Q: What does DFT (PBEsol) give for Heusler VCo₂Sn(110) (t_film = 4.2 Å)?
A: The average nearest-neighbour interatomic distance is 2.336 Å, the slab thickness between the outermost nuclei is 2.854 Å and the min. internuclear distance is 2.233 Å.

Task: estimate the DFT (PBE) result for the (10-10) surface of InAlSe3 (R32) (7.8 Å film).
Answer: average nearest-neighbour interatomic distance 2.458 Å, slab thickness between the outermost nuclei 7.905 Å and min. internuclear distance 2.369 Å

Task: estimate the DFT (PBE) result for Mn₂NiZn(110) (P4/mmm) (t_film = 8.3 Å).
Answer: average nearest-neighbour interatomic distance 2.503 Å, slab thickness between the outermost nuclei 6.335 Å and min. internuclear distance 2.398 Å

Task: estimate the DFT (PBE) result for CsCl-type ruthenium monosilicide(110) (Pm3̄m) (t_film = 16.6 Å).
Answer: average nearest-neighbour interatomic distance 2.498 Å, slab thickness between the outermost nuclei 14.62 Å and min. internuclear distance 2.434 Å

Task: estimate the DFT (PBE) result for ZrTi₂C₃(101̄0) (P3̄m1) (t_film = 8.2 Å).
Answer: average nearest-neighbour interatomic distance 2.084 Å, slab thickness between the outermost nuclei 6.946 Å and min. internuclear distance 1.988 Å

Q: What does DFT (PBE) give for Ga₃NAs₂(100) (Imm2) (t_film = 7.6 Å)?
A: The average nearest-neighbour interatomic distance is 2.114 Å, the slab thickness between the outermost nuclei is 6.481 Å and the min. internuclear distance is 1.885 Å.

Q: What does DFT (PBEsol) give for the (100) surface of LaFeSi (P4/nmm) (16.2 Å film) (remark: doubtful)?
A: The average nearest-neighbour interatomic distance is 2.475 Å, the slab thickness between the outermost nuclei is 14.71 Å and the min. internuclear distance is 2.251 Å.

Q: What does DFT (PBEsol) give for HfTaC₂(112̄0) (R3̄m) (t_film = 6.4 Å)?
A: The average nearest-neighbour interatomic distance is 2.111 Å, the slab thickness between the outermost nuclei is 4.723 Å and the min. internuclear distance is 2.047 Å.

Task: estimate the DFT (PBEsol) result for Zn₂HfSnO₆(010) (P2₁/c) (t_film = 8.0 Å).
Answer: average nearest-neighbour interatomic distance 1.956 Å, slab thickness between the outermost nuclei 7.595 Å and min. internuclear distance 1.886 Å

Q: What does DFT (PBEsol) give for ordered Ni₂Ge₀.₅Si₀.₅(100) (Pmn2₁) (t_film = 7.5 Å)?
A: The average nearest-neighbour interatomic distance is 2.337 Å, the slab thickness between the outermost nuclei is 6.178 Å and the min. internuclear distance is 2.273 Å.

Q: What does DFT (PBEsol) give for In₂GaSb₂Bi(010) (Imm2) (t_film = 6.9 Å)?
A: The average nearest-neighbour interatomic distance is 2.766 Å, the slab thickness between the outermost nuclei is 5.223 Å and the min. internuclear distance is 2.697 Å.

Task: estimate the DFT (PBE) result for Ti₃CN₂(101̄0) (P3̄m1) (t_film = 7.9 Å).
Answer: average nearest-neighbour interatomic distance 1.989 Å, slab thickness between the outermost nuclei 6.621 Å and min. internuclear distance 1.898 Å

Q: What does DFT (PBE) give for SnPbSTe(010) (Cm) (t_film = 4.4 Å)?
A: The average nearest-neighbour interatomic distance is 2.741 Å, the slab thickness between the outermost nuclei is 2.128 Å and the min. internuclear distance is 2.612 Å.

Task: estimate the PBE+D3(BJ) result for an isolated sheet of 1T-niobium(IV) selenide (P3̄m1) (3-layer).
Answer: average nearest-neighbour interatomic distance 2.597 Å, distance between the outermost atomic planes 15.62 Å and average layer-to-layer distance 6.119 Å

Task: estimate the DFT (PBEsol) result for CsCuO(100) (Cmcm) (t_film = 8.9 Å).
Answer: average nearest-neighbour interatomic distance 2.209 Å, slab thickness between the outermost nuclei 5.842 Å and min. internuclear distance 1.820 Å

Q: What does DFT (PBEsol) give for δ-caesium lead iodide(010) (t_film = 9.5 Å)?
A: The average nearest-neighbour interatomic distance is 3.180 Å, the slab thickness between the outermost nuclei is 7.605 Å and the min. internuclear distance is 2.991 Å.

Q: What does DFT (PBEsol) give for ordered Si₁.₅Ge₀.₅C(100) (I4̄m2) (t_film = 6.5 Å)?
A: The average nearest-neighbour interatomic distance is 1.945 Å, the slab thickness between the outermost nuclei is 5.687 Å and the min. internuclear distance is 1.822 Å.

Q: What does DFT-LDA give for YSn₃(111) (Pm3̄m) (t_film = 5.3 Å)?
A: The average nearest-neighbour interatomic distance is 3.176 Å, the slab thickness between the outermost nuclei is 2.779 Å and the min. internuclear distance is 3.154 Å.

Q: What does DFT (PBE) give for a slab model of the (001) surface of Na₂CuInP₂ (ca. 7 Å thick, outermost sodium exchanged for potassium)?
A: The average nearest-neighbour interatomic distance is 2.803 Å, the distance between the outermost atomic planes is 5.838 Å and the dNN between a substituted site and the rest of the film is 3.219 Å.

Q: What does DFT (PBE) give for the (11-20) surface of delafossite PdCoO2 (R-3m) (5.7 Å film)?
A: The average nearest-neighbour interatomic distance is 1.892 Å, the slab thickness between the outermost nuclei is 4.258 Å and the min. internuclear distance is 1.842 Å.

Task: estimate the DFT (PBEsol) result for alpha-zirconium(101̄0) (t_film = 5.5 Å).
Answer: average nearest-neighbour interatomic distance 2.913 Å, slab thickness between the outermost nuclei 2.440 Å and min. internuclear distance 2.913 Å

Task: estimate the DFT (PBEsol) result for the (100) surface of CoCu4 (C2/m) (7.3 Å film).
Answer: average nearest-neighbour interatomic distance 2.457 Å, slab thickness between the outermost nuclei 6.396 Å and min. internuclear distance 2.446 Å

Q: What does DFT (PBE) give for the (0001) surface plane of Sc₂O₃ (scandium(III) oxide) (R3̄c) (t_film = 9.6 Å)?
A: The average nearest-neighbour interatomic distance is 2.032 Å, the slab thickness between the outermost nuclei is 7.085 Å and the min. internuclear distance is 1.952 Å.

Q: What does DFT (PBEsol) give for Ga₂AlAs₃(100) (Imm2) (t_film = 10.1 Å)?
A: The average nearest-neighbour interatomic distance is 2.448 Å, the slab thickness between the outermost nuclei is 8.522 Å and the min. internuclear distance is 2.425 Å.

Q: What does DFT (PBE) give for zinc-blende ZnO(110) (t_film = 4.9 Å)?
A: The average nearest-neighbour interatomic distance is 1.907 Å, the slab thickness between the outermost nuclei is 3.263 Å and the min. internuclear distance is 1.869 Å.

Task: estimate the DFT (PBE) result for ordered Cd₀.₈Zn₀.₂Te(100) (Imm2) (t_film = 4.6 Å).
Answer: average nearest-neighbour interatomic distance 2.709 Å, slab thickness between the outermost nuclei 2.933 Å and min. internuclear distance 2.588 Å

Q: What does DFT (PBE) give for BeZnO₂(112̄0) (P3m1) (t_film = 5.9 Å)?
A: The average nearest-neighbour interatomic distance is 1.650 Å, the slab thickness between the outermost nuclei is 4.873 Å and the min. internuclear distance is 1.545 Å.

Task: estimate the DFT (PBE) result for alpha-cristobalite silicon dioxide(001) (P4₁2₁2) (t_film = 7.1 Å).
Answer: average nearest-neighbour interatomic distance 1.589 Å, slab thickness between the outermost nuclei 6.310 Å and min. internuclear distance 1.527 Å

Task: estimate the DFT (PBE) result for the (10-10) surface of MgS (P63mc) (3.5 Å film).
Answer: average nearest-neighbour interatomic distance 2.290 Å, slab thickness between the outermost nuclei 4.934 Å and min. internuclear distance 2.218 Å

Q: What does DFT (PBEsol) give for the (010) surface of AlBNAs (Cm) (3.9 Å film)?
A: The average nearest-neighbour interatomic distance is 1.669 Å, the slab thickness between the outermost nuclei is 2.756 Å and the min. internuclear distance is 1.384 Å.

Task: estimate the PBE+D3(BJ) result for an isolated sheet of CdCl2-type magnesium dichloride (4-layer).
Answer: average nearest-neighbour interatomic distance 2.501 Å, distance between the outermost atomic planes 20.32 Å and average layer-to-layer distance 5.853 Å

Q: What does DFT (PBEsol) give for the (101̄0) surface plane of ZrN (zirconium mononitride) (P6₃/mmc) (t_film = 11.0 Å)?
A: The average nearest-neighbour interatomic distance is 2.239 Å, the slab thickness between the outermost nuclei is 9.468 Å and the min. internuclear distance is 2.168 Å.